Calculated properties

cubic NiSi2 (Fm-3m) by DFT (PBEsol) (remark: without LO-TO splitting) => top optical phonon 330 cm-1